DFT results

LaSe8Zr4 in R-3m, Br atom occupying a Se lattice site (3-fold site), substitution level 1/16 / PBEsol / substitution energy -0.10 eV
BaO4Sb2 in C2/m / MS0 (remark: doubtful) / electron effective mass m* 2.69 m_0
Pd5Sn7 in I4mm, neutral Pd vacancy (5-fold site), 36-atom cell / rVV10 / near-Fermi-level density of states (DOS, window half-width ≈ 0.4 eV) 0.381 states/eV per atom
CuFeHf2 in Fm-3m, (110) face, 4.5 Å thin film / r2SCAN+rVV10 (remark: doubtful: it includes the strain energy of another functional's geometry) / surface energy γ 2.14 J m⁻²
AgCrTi2 in P4/mmm, (110) face, 8.5 Å thin film / r2SCAN / nearest-neighbor distance averaged over all atoms 2.551 Å / extent of the slab's atomic coordinates along the surface normal 6.437 Å / minimum atomic pair distance r_min 2.388 Å
AcCuTeO6 in P312 / BEEF-vdW / net spin moment 0.22 μB/atom
calcium peroxide in Pna21, (010) face, 7.2 Å thin film / r2SCAN / IP 4.41 eV
Cu3Si in Pm-3m, (111) surface, 4.2 Å film / LDA (remark: doubtful: it includes the strain energy of another functional's geometry) / surface energy γ 1.42 J m⁻²
BaITe in Immm, (010) face, 6.5 Å thin film / r2SCAN+D4+SOC (remark: doubtful: it includes the strain energy of another functional's geometry) / surface energy γ 0.17 J m⁻²
LaRuSn in C2/m, (001) face, 14.9 Å thin film / r2SCAN / nearest-neighbor distance averaged over all atoms 2.539 Å / extent of the slab's atomic coordinates along the surface normal 13.33 Å / minimum atomic pair distance r_min 2.387 Å
Tl2PbI4 in C2/m / HSE06 / calculated min. direct gap 2.741 eV
Al5Ni2 in C2/c, (001) face, 13.2 Å thin film / HSE06 / workfunction 4.45 eV
Br4ClITi2 in Pm / PET-OMat-S (machine-learned potential) (remark: doubtful: it includes the strain energy of another functional's geometry) / mixing enthalpy with respect to Ama2 TiBr2I and Ama2 TiBr2Cl 3.253 meV/atom
Cs2InCl5 in P4/mmm, Te substituting for Cl (6-fold site), 1 in 20 / r2SCAN / lattice parameter a 7.674 Å / unit cell dimension c 5.237 Å / mean dopant-site bond length (CN = 2) 2.859 Å / volumetric strain based on volume per atom 6.367 %
Al2Mo4W in R3m / EAM (force field) / transverse wave speed cT in a polycrystalline solid 2.908 km s⁻¹ / elastic Debye temperature θD 382.7 K
NbPTa2 in Cmcm, (010) face, 9.6 Å thin film / r2SCAN+SOC / workfunction 4.36 eV
F6LiRbSi in P312, neutral O interstitial, supercell size: 27 atoms / HSE06 / maximum displacement of a host atom from its unrelaxed position 1.020 Å
C14 CeOs2 in P63/mmc / PET-OMat-S (machine-learned potential) / formation energy from the elements -0.24 eV/atom
AgBi2LiSe4 in P2/m, neutral Bi vacancy (site 2 of 2), supercell size: 32 atoms / optB88-vdW / calculated maximum bandgap in the neighbourhood of the Fermi energy 0.388 eV / calculated electronic gap between occupied and empty levels 0.000 eV
At3KRb2 in P-3m1, (11-20) face, 5.2 Å thin film / r2SCAN / calculated energy band gap 3.77 eV
CaIr2Zr in P4/mmm, (110) face, 4.5 Å thin film / v2-sregTM / workfunction 3.64 eV
perovskite O3TiY in Pnma, W atom occupying a Ti lattice site, substitution level 1/8 / HSE06 (remark: doubtful: it includes the strain energy of another functional's geometry) / substitution energy 5.27 eV
FeINaO6 in P312, (11-20) face, 7.5 Å thin film / r2SCAN+rVV10 / surface energy γ 1.14 J m⁻²
CdHgS4Sn2 in P2/m / PBEsol / V/N 24.4 Å^3/atom
AlGa2P3 in Pm, Si atom occupying an Al lattice site (site 1 of 2), substitution level 1/4 / PBEsol / substitution energy 1.57 eV
AlRu3Ta2 in P4/mmm / PBEsol / near-Fermi-level density of states (DOS, window half-width ≈ 0.2 eV) 0.775 states/eV per atom
Cd4Mg2PTe7Zn2 in Cm, short dopant–dopant distance / PBEsol / calculated maximum bandgap in the neighbourhood of the Fermi energy 1.014 eV / calculated electronic gap between occupied and empty levels 0.000 eV
Fe3SiW2 in P63/mmc / PBEsol / lattice parameter a 4.698 Å / unit cell dimension c 7.555 Å
Y5Sn3 in I4/mcm, (101) surface, 10.8 Å film / HSE06 / workfunction 3.39 eV
CdSTe2Zn2 in C222 / r2SCAN+SOC (remark: doubtful: it includes the strain energy of another functional's geometry) / formation energy from the elements -0.47 eV/atom
Al6Hf3Sc2Zr in Imm2 / r2SCAN / density 6.433 g/cm3 / nearest-neighbor distance averaged over all atoms 2.955 Å / lattice parameter a 4.265 Å / unit-cell edge length b 8.311 Å / unit cell dimension c 12.79 Å / average distance from Zr to its 12 nearest neighbors 2.990 Å
Al2Mo2NbV3 in C2 / BEEF-vdW / near-Fermi-level density of states (DOS, window half-width ≈ 0.4 eV) 1.196 states/eV per atom / mixing enthalpy with respect to Ama2 V2MoAl and Ama2 Nb2MoAl 10.48 meV/atom